First-principles data

## orthorhombic magnesium tantalum nitride (Mg₂TaN₃) in Cmc2₁, no. 36
r2SCAN+SOC results
remark: doubtful: it includes the strain energy of another functional's geometry
formation energy: -1.3 eV/atom

## orthorhombic Al₂Sc₂AsS₃ in Imm2, no. 44
PBEsol results
density of states within about 0.4 eV of the Fermi level: 0.507 states/eV per atom
shear modulus (Hill average): 33.07 GPa
Young's modulus (Hill average): 86.58 GPa
highest zone-centre vibration of the computed cell: 320.9 cm⁻¹
energy of mixing from Sc4AsS3 and Al4AsS3 in the I4/mmm structure: 93.98 meV/atom
Poisson's ratio (Hill average): 0.309

## tetragonal Cs₂SeI₄ in I4/mmm, no. 139
PBEsol results
lowest optical phonon at the zone centre (negative if imaginary): 14.37 cm⁻¹
mean electronic relative permittivity: 4.055
long-wavelength refractive index (mean over directions): 2.014

## tetragonal intermetallic MoCoAl₂ in P4/mmm, no. 123
HISS results
remark: not the ground state; doubtful
lowest optical phonon at the zone centre (negative if imaginary): 122.7 cm⁻¹

## trigonal potassium calcium bismuth iodide (KCaBiI₆) in P312, no. 149
PBEsol results
bulk modulus: 10 GPa

## orthorhombic hafnium zirconium carbide (HfZrC) in Pmn2₁, no. 31
HSE06 results
formation energy: -0.7 eV/atom

## trigonal TiSi₂C₃ in P3m1, no. 156, P = 5 GPa
r²SCAN results
theoretical band gap: 1.5 eV

## orthorhombic intermetallic WAg₂Ni in Pmmm, no. 47
PBEsol results
theoretical band gap: 0.0 eV

## Zr3C in Immm, on the lattice of Ti3C
LDA results
density of states within about 0.2 eV of the Fermi level: 0.789 states/eV per atom
mean Fermi velocity: 3.673 10⁵ m/s

## orthorhombic ZrGeS₃Se in Cmc2₁, no. 36
rVV10 results
formation energy: -0.9 eV/atom

## trigonal AlIn₂NAs₂ in P3m1, no. 156
PBEsol results
remark: without LO-TO splitting
highest zone-center phonon: 498 cm-1

## cubic barium lutetium gold oxide (Ba₂LuAuO₆) in Fm3̄m, no. 225
HISS results
theoretical smallest direct gap: 3.986 eV